Calculated properties

GaAlB₂N₄ [R3m], cadmium at the gallium position (CdGa), 1-in-4 replacement
functional: mBJ
calculated occupied-unoccupied gap: 0.000 eV